DFT results

Compound  Case  Method  Remark  Areal number density of film Zr to electrode Hf contacts [per nm²]  Shortest Zr(film)–Hf(electrode) distance [angstrom]  Mean contact distance d(Zr_film–Hf_electrode) [angstrom]
polar Pca2_1 Hf0.5Zr0.5O2(001) slab between the Hf faces of two HfN(111) electrodes shorted together  8 cation planes thick, ordered alloy, rock-salt HfN strained to fit the film, abrupt single-domain model, polarization counted from cubic fluorite, at the interface that the polarization points toward  r²SCAN+rVV10  not checked against measurements; the electrode is strained by up to 5.3%; the film became distorted at an interface; the film reconstructed here  15.1  3.03  3.55